Calculated properties

When the (110) surface of VRuCoGa (space group F-43m) (8.2 Å film) is calculated with PBEsol+DMFT, the largest long-lived d-shell local moment in the paramagnetic state is 0.417 μB, the instantaneous d-shell moment (maximum over sites) is 1.941 μB and the quasiparticle mass renormalisation is 1.446. When the (001) surface of Pb2RuBiO6 (space group P21/c) (4.2 Å film) is calculated with PBEsol+DMFT (remark: not the ground state), the largest long-lived d-shell local moment in the paramagnetic state is 0.438 μB and the instantaneous d-shell moment (maximum over sites) is 1.518 μB. We ran PBEsol+DMFT on Ni2GeO4 (space group Fd-3m) and found that its largest long-lived d-shell local moment in the paramagnetic state is 1.871 μB and its instantaneous d-shell moment (maximum over sites) is 1.906 μB. When the Co₄Ga₅Mn (110) surface (space group P4/mmm, no. 123) (5.9 Å thin film) is calculated with PBEsol+DMFT, the largest long-lived d-shell local moment in the paramagnetic state is 3.157 μB and the instantaneous d-shell moment (maximum over sites) is 3.398 μB. When Al₃Cr₄ (space group I4/mmm, no. 139) is calculated with PBEsol+DMFT, the largest long-lived d-shell local moment in the paramagnetic state is 0.370 μB and the instantaneous d-shell moment (maximum over sites) is 1.996 μB. When the Al₅NiPt₂Ru₂ (110) surface (space group P4/mmm, no. 123) (4.3 Å thin film) is calculated with PBEsol+DMFT, the largest long-lived d-shell local moment in the paramagnetic state is 0.192 μB, the instantaneous d-shell moment (maximum over sites) is 1.440 μB and the quasiparticle mass renormalisation is 1.190. We ran PBEsol+DMFT on the (110) surface of Mn2AgAl3 (space group P4/mmm) (7.8 Å film) and found that its largest long-lived d-shell local moment in the paramagnetic state is 3.324 μB and its instantaneous d-shell moment (maximum over sites) is 3.502 μB. When the point defect Zr_Ni (8-fold site) in Ni₄Ti₃ (space group R3̄, no. 148) (12.5% Zr doping) is calculated with PBEsol+DMFT, the largest long-lived d-shell local moment in the paramagnetic state is 0.134 μB and the instantaneous d-shell moment (maximum over sites) is 1.642 μB. We ran PBEsol+DMFT on a neutral Ti vacancy in Zr2TiC3 (space group I4/mmm) (30-atom cell) and found that its largest long-lived d-shell local moment in the paramagnetic state is 0.000 μB and its instantaneous d-shell moment (maximum over sites) is 1.468 μB. We ran PBEsol+DMFT on CaCu₃O₄ (space group Cmmm, no. 65) and found that its largest long-lived d-shell local moment in the paramagnetic state is 0.469 μB and its instantaneous d-shell moment (maximum over sites) is 0.912 μB. When Mg₈MnNi₁₅ (space group R3̄m, no. 166) is calculated with PBEsol+DMFT, the largest long-lived d-shell local moment in the paramagnetic state is 3.178 μB and the instantaneous d-shell moment (maximum over sites) is 3.392 μB. When Co₈V (space group I4/mmm, no. 139) is calculated with PBEsol+DMFT, the largest long-lived d-shell local moment in the paramagnetic state is 0.594 μB and the instantaneous d-shell moment (maximum over sites) is 1.888 μB. When the Fe₆Ge₄Mg (101̄1) surface (space group R3̄m, no. 166) (12.6 Å thin film) is calculated with PBEsol+DMFT, the largest long-lived d-shell local moment in the paramagnetic state is 1.755 μB and the instantaneous d-shell moment (maximum over sites) is 2.277 μB. When Cu3Au-type Pt₃V is calculated with PBEsol+DMFT, the largest long-lived d-shell local moment in the paramagnetic state is 1.347 μB and the instantaneous d-shell moment (maximum over sites) is 2.216 μB. When the neutral point defect Va_Pt (site 2 of 4) in AgPt₉V₂ (space group P4/mmm, no. 123) (periodic cell with 24 atoms) is calculated with PBEsol+DMFT, the largest long-lived d-shell local moment in the paramagnetic state is 0.706 μB and the instantaneous d-shell moment (maximum over sites) is 1.988 μB. We ran PBEsol+DMFT on the neutral point defect Va_Ti (site 2 of 2) in NbO₈Ti₂W (space group Cmm2, no. 35) (periodic cell with 24 atoms) and found that its largest long-lived d-shell local moment in the paramagnetic state is 0.191 μB and its instantaneous d-shell moment (maximum over sites) is 1.389 μB. When W substituting for Mo in TaMoFe4 (space group F-43m) (1 in 4) is calculated with PBEsol+DMFT, the largest long-lived d-shell local moment in the paramagnetic state is 0.898 μB and the instantaneous d-shell moment (maximum over sites) is 2.023 μB. We ran PBEsol+DMFT on the LiSe₄TiV (010) surface (space group Cm, no. 8) (3.5 Å thin film) and found that its largest long-lived d-shell local moment in the paramagnetic state is 1.670 μB and its instantaneous d-shell moment (maximum over sites) is 2.223 μB. When the neutral point defect Va_B (site 3 of 3) in B₄FeHf (space group Cmmm, no. 65) (periodic cell with 24 atoms) is calculated with PBEsol+DMFT, the largest long-lived d-shell local moment in the paramagnetic state is 0.238 μB and the instantaneous d-shell moment (maximum over sites) is 1.709 μB. We ran PBEsol+DMFT on the point defect Si_Ge (10-fold site) in Fe₆Ge₄Sc (space group R3̄m, no. 166) (substituted fraction x = 1/16) (remark: not the ground state) and found that its largest long-lived d-shell local moment in the paramagnetic state is 1.573 μB and its instantaneous d-shell moment (maximum over sites) is 2.226 μB. We ran PBEsol+DMFT on the point defect Rh_Ti in C54 titanium disilicide (space group Fddd, no. 70) (25% Rh doping) and found that its largest long-lived d-shell local moment in the paramagnetic state is 0.000 μB and its instantaneous d-shell moment (maximum over sites) is 1.646 μB. We ran PBEsol+DMFT on the point defect Ni_Pt (next to 2 Cu and 10 Pt) in CuPt₈ (space group I4/mmm, no. 139) (6.25% Ni doping) and found that its largest long-lived d-shell local moment in the paramagnetic state is 0.519 μB and its instantaneous d-shell moment (maximum over sites) is 1.074 μB. We ran PBEsol+DMFT on the point defect Pd_Ni (site 2 of 4) in Co₅IrNi₄ (space group P3m1, no. 156) (8.33% Pd doping) and found that its largest long-lived d-shell local moment in the paramagnetic state is 0.851 μB and its instantaneous d-shell moment (maximum over sites) is 1.644 μB. When Fe substituting for Ir (next to 12 Ir) in Ir3Co (space group P-6m2) (1 in 27) is calculated with PBEsol+DMFT, the largest long-lived d-shell local moment in the paramagnetic state is 1.606 μB and the instantaneous d-shell moment (maximum over sites) is 2.349 μB.